Computed values

Crystal  Symmetry  System  Method  Remark  Substitution energy [eV]
6R-CaSi2  R-3m  Al substituting for Si (site 1 of 2), 1 in 16  PET-OMAD-S (machine-learned potential)  -  0.32
AlBN2  R3m  oxygen-on-nitrogen substitution (site 4 of 4), 1 in 16  DFT-PBE  -  -1.63
cubic La2O3  Ia-3  Sc substituting for La (site 2 of 2), 1 in 16  vdW-DF-cx  -  0.23
In2GaAs3  P3m1  phosphorus-on-arsenic substitution (site 2 of 6), 1 in 18  PET-OMAD-S (machine-learned potential)  -  -0.05
ordered Mg2Sn0.5Si0.5O4  F-43m  cadmium-on-magnesium substitution, 1 in 8  PET-OMAD-S (machine-learned potential)  -  4.05
ordered Ga0.25Al0.75N  Pm  oxygen-on-nitrogen substitution (site 1 of 4), 1 in 16  SevenNet-0+D3(BJ) (machine-learned potential)  -  -2.02
MgZn2O3  P3m1  fluorine-on-oxygen substitution (next to 3 Mg and 1 Zn), 1 in 12  DFT-PBEsol  -  0.33
B2 TiOs  -  platinum-on-osmium substitution, 1 in 16  PET-OMat-S (machine-learned potential)  -  -0.05
Al3B5N8  Cm  carbon-on-nitrogen substitution (site 4 of 6), 1 in 16  DFT (LDA)  doubtful: it includes the strain energy of another functional's geometry  4.91
ordered Ga0.6Al0.4As  Cm  iron-on-gallium substitution (site 1 of 3), 1 in 9  SCAN  doubtful: it includes the strain energy of another functional's geometry  1.52
HfTa3C4  Pm-3m  boron-on-carbon substitution (next to 2 Hf and 4 Ta), 1 in 16  r²SCAN+D3(BJ)-ATM  doubtful  0.34
Si4Ge3Sn  P3m1  Bi substituting for Sn, 1 in 4  optB86b-vdW  doubtful: it includes the strain energy of another functional's geometry  0.92
ordered Al0.5In0.5  R-3m  zinc-on-indium substitution, 1 in 16  DFT-PBE  -  -0.14
KLaTi2O6  P4/mmm  hafnium-on-lanthanum substitution, 1 in 4  DFT-PBEsol  doubtful: the cell's symmetry or starting geometry may have kept it from a lower structure  2.86
Si5C3  P-43m  indium-on-silicon substitution (next to 4 Si), 1 in 20  DFT-PBEsol  -  3.89
HfZrTiN3  P3m1  scandium-on-zirconium substitution, 1 in 4  DFT-PBE  -  -0.61
GeBi2Te4  R-3m  antimony-on-tellurium substitution (3-fold site), 1 in 16  rev-vdW-DF2  -  0.71
cubic cobalt monogermanide  -  arsenic-on-germanium substitution, 1 in 16  PET-MAD-S 1.6 (machine-learned potential)  -  0.40
GaAlO3  -  Hg substituting for Ga in a sheet, 1 in 7  AM05  doubtful: it includes the strain energy of another functional's geometry  4.60
ferroelectric sodium nitrite  -  sulfur-on-nitrogen substitution, 1 in 8  DFT-PBEsol  -  -1.50
half-Heusler LuNiSb  -  hafnium-on-lutetium substitution, 1 in 8  PET-OMat-S (machine-learned potential)  -  0.70
CrSiTe3  R-3  I substituting for Te, 1 in 18  PBE+D3(BJ)  -  0.16
Cd5ZnSeTe5  P3m1  bromine-on-tellurium substitution (site 4 of 5), 1 in 15  DFT-r2SCAN  -  0.58
1T-SnSSe  -  phosphorus-on-sulfur substitution, 1 in 9  r²SCAN+D3(BJ)  -  2.19